{"formula": "gas-phase reaction Hf(N(CH3)2)4 + cyclo[NHSiH2NHSiH2] → Hf(cyclo[NSiH2NHSiH2])(N(CH3)2)3 + HN(CH3)2", "case": "second reactant: a molecular model of a silazane ring of two Si; surface modeled: silicon nitride", "xc": "r2SCAN-D4//ωB97X-D3(BJ)", "remark": "not checked against measurements; a structure keeps a stray imaginary mode", "reaction enthalpy at 298 K [kJ/mol]": -32.8}
{"formula": "the gas-phase reaction SiH2Cl2 → SiHCl2 + H", "xc": "r2SCAN-D4//PBE0-D3(BJ)", "remark": "not checked against measurements", "reaction enthalpy at 298 K [kJ/mol]": 362.7}
{"formula": "gas-phase addition reaction of OsO4 with H2 giving OsH(O)3(OH)", "xc": "PW6B95-D3(BJ)//ωB97X-D3(BJ)", "remark": "not checked against measurements; a species has a lower, rearranged form", "reaction enthalpy at 298 K [kJ/mol]": 62.8}
{"formula": "gas-phase reaction Hf(iBu)(NMe2)3 → HfH(NMe2)3 + Me2C=CH2", "xc": "ωB97M-V//PBE0-D3(BJ)", "remark": "not checked against measurements", "reaction enthalpy at 298 K [kJ/mol]": 100.3, "Gibbs energy of reaction at 298 K and 1 bar [kJ/mol]": 50, "Gibbs energy of reaction at 500 K and 1 bar [kJ/mol]": 12, "Gibbs energy of reaction at 700 K and 1 bar [kJ/mol]": -25}
{"formula": "gas-phase reaction Cu(dmap)2 + NH3 → Cu(NH2)(dmap) + Hdmap", "case": "dmap: 1-dimethylamino-2-propoxo", "xc": "PBE0-D3(BJ)", "remark": "not checked against measurements", "reaction enthalpy at 298 K [kJ/mol]": 101.4, "reaction entropy at 298 K and 1 bar [J/(mol K)]": 71}
{"formula": "the gas-phase reaction Hf(CH3O)3Cp + HOSiH2OSiH2OH → Hf(OSiH2OSiH2OH)(CH3O)3 + CpH", "case": "second reactant: a molecular model of a pair of neighbouring silanols; surface modeled: silica", "xc": "PW6B95-D3(BJ)//ωB97X-D3(BJ)", "remark": "not checked against measurements; the new group bends back onto the metal, which a surface may not allow", "reaction enthalpy at 298 K [kJ/mol]": -44.1}
{"formula": "the gas-phase oxidative addition Ru(dmbd)(CO)2 + SiH2Cl2 → RuH(SiHCl2)(dmbd)(CO)2", "case": "dmbd: 2,3-dimethylbutadiene", "xc": "r2SCAN-D4//ωB97X-D3(BJ)", "remark": "the same calculation in ωB97M-V missed its lab check on transition metals' reaction enthalpies; the bond is only partly broken in the product", "reaction enthalpy at 298 K [kJ/mol]": -123.8}
{"formula": "gas-phase reaction W(C6H6)2 → W(C6H6) + C6H6", "xc": "ωB97M-V//PBE0-D3(BJ)", "remark": "not checked against measurements; a ground state's spin is unsure", "reaction enthalpy at 298 K [kJ/mol]": 388.7}
{"formula": "PtCl2(CO) + CH3OH → PtH(CH3O)Cl2(CO) (gas phase, oxidative addition)", "xc": "r2SCAN-D4//ωB97X-D3(BJ)", "remark": "the same calculation in ωB97M-V missed its lab check on transition metals' reaction enthalpies", "reaction enthalpy at 298 K [kJ/mol]": 23.9}
{"formula": "gas-phase reaction TaI5 → TaI4 + I", "xc": "r2SCAN+rVV10//PBE0-D3(BJ)", "remark": "not checked against measurements", "reaction enthalpy at 298 K [kJ/mol]": 190.1}
{"formula": "the gas-phase silylation Ru(EtCp)(dmpd) + SiH4 → Ru(EtCp)(SiH3) + Hdmpd", "case": "Hdmpd: 2,4-dimethyl-1,3-pentadiene, dmpd: 2,4-dimethylpentadienyl", "xc": "ωB97M-V//ωB97X-D3(BJ)", "remark": "not checked against measurements", "reaction enthalpy at 298 K [kJ/mol]": 215.0, "Gibbs energy of reaction at 100 °C and 1 bar [kJ/mol]": 182.6, "Gibbs energy of reaction at 200 °C and 1 bar [kJ/mol]": 174.1, "Gibbs energy of reaction at 300 °C and 1 bar [kJ/mol]": 165.6, "Gibbs energy of reaction at 400 °C and 1 bar [kJ/mol]": 157.2}
{"formula": "gas-phase reaction Cu(Me-amd) → CuH + CH3NC(CH3)NCH2", "case": "Me-amd: N,N'-dimethylacetamidinate", "xc": "rev-vdW-DF2//PBE0-D3(BJ)", "remark": "not checked against measurements", "reaction enthalpy at 298 K [kJ/mol]": 137.8}
{"formula": "exchange reaction MoBr4(g) + Al(CH3)2Cl(g) → MoBr3Cl(g) + Al(CH3)2Br(g)", "xc": "r2SCAN-D4//ωB97X-D3(BJ)", "remark": "not checked against measurements", "reaction enthalpy at 298 K [kJ/mol]": 8.0}
{"formula": "gas-phase reaction Ru(C2H5)Cp(CO)2 + cyclo[NHSiH2NHSiH2] → Ru(NHSiH2NHSiH2CH2CH3)Cp(CO)2", "case": "second reactant: a molecular model of a silazane ring of two Si; surface modeled: silicon nitride", "xc": "r2SCAN-D4//ωB97X-D3(BJ)", "remark": "not checked against measurements; a structure keeps a stray imaginary mode", "reaction enthalpy at 298 K [kJ/mol]": -24.5}
{"formula": "gas-phase reaction SiI4 → SiI2 + I2", "xc": "rev-vdW-DF2//PBE0-D3(BJ)", "remark": "not checked against measurements", "reaction enthalpy at 298 K [kJ/mol]": 243.1}
{"formula": "the gas-phase ligand exchange ZrCl4 + SiH2I2 → ZrCl3I + SiH2ClI", "xc": "CCSD(T)//ωB97X-D3(BJ)", "remark": "not checked against measurements", "reaction enthalpy at 298 K [kJ/mol]": -2.2}